Calculated properties

With PBE, we obtain for Ru2NiAl3 (Cmmm) (+1.5% biaxial strain in the (001) plane) (remark: doubtful: the average over energy may be far from the value at the Fermi level itself, and can even change the other way) an electronic density of states near the Fermi level (within about 0.2 eV) of 0.288 states/eV per atom.
Calculations on ZnHgSe2 (R-3m, #166) (using the PbZnSe2 cell parameters) with PBE yield an electronic density of states near the Fermi level (within about 0.2 eV) of 0.490 states/eV per atom and a mean Fermi velocity ⟨v_F⟩ of 4.108 10⁵ m/s.